DFT results

compound  method  remark  activation energy for migration of the Ge–vacancy pair on Ru sites along [0001] [eV]  activation energy for migration of the Ge–vacancy pair on Ru sites along [4-510] [eV]  Ge interstitial(cy) migration barrier along [0001] [eV]
Ge diffusion along the Σ7 (21-30)[0001] symmetric tilt grain boundary in hcp Ru  RPBE  the same calculation in r2SCAN missed its lab check  2.03  2.46  0.92